{"compound": "amorphous Ga-Zn oxide (Ga:Zn = 2:1)", "system": "Ga atom (bonded to 4 O; 3.70 Å from the defect) at an O vacancy (charge 0; the missing O was bonded to 2 Ga and 1 Zn; nearest metals Ga at 1.4 Å, Zn at 1.7 Å, Ga at 1.8 Å, Zn at 3.3 Å and Ga at 3.5 Å)", "method": "LAK on r²SCAN geometries", "remark": "such values missed their lab check; a learned potential made the glass", "⁷¹Ga quadrupole coupling constant (C_Q) [MHz]": 7.7}